First-principles data

Q: What does HSE12 give for MnReIr10 (C2/m)?
A: The cell volume per atom is 14 Å³ per atom.

Q: What does MS2 give for FeCoAl2 (Fm-3m)?
A: The cell volume per atom is 11 Å³ per atom.

Task: estimate the DFT (PBEsol) result for Cd4Hg2STe5 (P3m1) (+2% biaxial strain in the (0001) plane) (remark: without LO-TO splitting).
Answer: top zone-centre optical mode 258 cm-1

Task: estimate the r2SCAN meta-GGA result for In5P2As2Sb (Cm) (uniaxial [100] strain of +1.6%) (remark: without LO-TO splitting).
Answer: top zone-centre optical mode 310 cm-1

Q: What does vdW-DF3-opt2 give for AlGa3S2Se4 (Cm) (remark: doubtful: it includes the strain energy of another functional's geometry)?
A: The Ga2SSe2–Al2SSe2 mixing energy (I41md endmembers as reference) is 2.127 meV per atom.

Task: estimate the r2SCAN+rVV10 result for W3MoSe2Te6 (P3m1) (under uniaxial strain of +2.4% in the [1-100] direction, other dimensions fixed).
Answer: energy difference ΔE with respect to the unstrained lattice 6.295 meV per atom and σ (uniaxial, tension positive) 3.366 GPa

Q: What does PET-OMAD-S (machine-learned potential) give for MgSc3C (Pm-3m)?
A: The enthalpy of formation is -0.4 eV atom⁻¹.

Task: estimate the HSE06 hybrid DFT result for MoGe (Cmcm).
Answer: theoretical E_gap 0.0 eV

Q: What does HSE06 hybrid DFT give for AlSiP (P3m1) (uniaxial [0001] strain of -3%)?
A: The theoretical E_gap is 1.5 eV.

Q: What does DFT-LDA give for In3Al2PAs4 (R3m)?
A: The theoretical minimum direct band gap is 0.457 eV.

Task: estimate the MS-PBEl result for MoAg (P2_1/m).
Answer: theoretical E_gap 0.0 eV

Task: estimate the vdW-DF3-opt2 result for In2GaN3 (Imm2).
Answer: enthalpy of formation -0.2 eV atom⁻¹

Q: What does DFT (PBEsol) give for Gd3ScO (Pm-3m) (biaxial ε∥ = +2.4%, (001) plane) (remark: not the ground state)?
A: The cell volume per atom is 23 Å³ per atom.

Q: What does HSE06 hybrid DFT give for CaNi3Al2 (P6/mmm) (at 8 GPa) (remark: doubtful)?
A: The mean density of states in a window of roughly ±0.2 eV centred on EF is 0.222 states/eV per atom.

Task: estimate the BEEF-vdW result for ordered SnS1.5Te0.5 (P-3m1).
Answer: cell volume per atom 28 Å³ per atom

Q: What does DFT (PBEsol) give for yttrium scandate (YScO3) (R3c)?
A: The enthalpy of formation is -3.6 eV atom⁻¹.

Q: What does r2SCAN meta-GGA give for Hf3ZrN4Se2 (Cm)?
A: The cell volume per atom is 15 Å³ per atom.

Task: estimate the MS-PBEl result for W2GeSi3 (Amm2).
Answer: enthalpy of formation -0.2 eV atom⁻¹

Task: estimate the HSE06 hybrid DFT result for Nb5Ru (P4/mmm) (uniaxial [100] strain of -0.8%).
Answer: cell volume per atom 17 Å³ per atom

Q: What does rVV10 give for Bi2OSe2 (C2/m)?
A: The theoretical minimum direct band gap is 0.730 eV.

Q: What does HISS give for CrAu4 (C2/m)?
A: The cell volume per atom is 17 Å³ per atom.

Q: What does DFT (PBEsol) give for CdZn3Se4 (Amm2)?
A: The enthalpy of formation is -0.6 eV atom⁻¹.

Q: What does PBEsol+D4 give for wurtzite gallium(III) phosphide (P6_3mc) (external pressure of 0.5 GPa)?
A: The lowest optical phonon frequency at Γ (imaginary shown as negative) is 71.64 cm-1, the mean high-frequency relative permittivity is 10.25 and the static refractive index n(0) averaged over directions is 3.202.
Measurements on GaP (F-43m) at ambient pressure find an electronic permittivity of 9.11 (300 K) and a refractive index of 3.31 (typical value).

Q: What does DFT (PBEsol) give for Al5P3NSb (R3m)?
A: The cell volume per atom is 20 Å³ per atom.

Q: What does PET-OMat-S (machine-learned potential) give for Sc3TiRh2 (P4mm)?
A: The bulk elastic modulus is 81 GPa.

Task: estimate the PBEsol on HSE06 bands + SOC result for ordered BeS0.5Se0.5 (P-4m2) (external pressure of 4.5 GPa) (remark: doubtful).
Answer: mean mobility of electrons over crystal directions at 300 K 896.0 cm2/V·s, electron mobility (⊥ c, 300 K) 759.9 cm2/V·s, electron mobility (∥ c, 300 K) 1168 cm2/V·s, hole mobility μh at 300 K (averaged over directions) 334.6 cm2/V·s, mobility of holes parallel to the basal plane at T = 300 K 355.8 cm2/V·s and 300 K hole mobility along the crystallographic c axis 292.2 cm2/V·s

Q: What does DFT (PBEsol) give for VTiSiGe3 (C2)?
A: The theoretical E_gap is 0.0 eV.

Task: estimate the HSE06 hybrid DFT result for Rh2Ga2Ge (P-3m1).
Answer: cell volume per atom 15 Å³ per atom

Q: What does HSE06+D3 give for HfS3 (P21/m) (+1.8% shear strain between [100] and [010])?
A: The theoretical E_gap is 1.9 eV.
Experiment gives unstrained HfS3 (ZrSe3 type, P21/m) an optical gap of 2.8 eV (optical absorption).

Q: What does r2SCANh give for ordered Ga0.5In0.5S (R3m)?
A: The theoretical minimum direct band gap is 1.929 eV.

Q: What does RPA@r2SCAN give for Ti3SeS5 (P31m)?
A: The TiSe2–TiS2 mixing energy (P-3m1 endmembers as reference) is 4.320 meV per atom.

Q: What does HSE06 hybrid DFT give for NaRuF6 (R-3) (remark: doubtful: it relaxed to a cell whose proportions differ from the given one's by over 8%)?
A: The cell volume per atom is 17 Å³ per atom.